alpha-Al₂O₃, Zn atom occupying an Al lattice site complexed with an interstitial Cu atom (Zn_Al–Cuᵢ), charge 0 by r2SCAN meta-GGA (remark: such values missed their lab check, which had only other elements) → initial-state Al 2p core-level shift ΔEB with respect to the perfect crystal for the atom at 0.2 Å from the defect centre -0.08 eV, initial-state Al 2p core-level shift ΔEB with respect to the perfect crystal for the atom at 4.7 Å from the defect centre 0.29 eV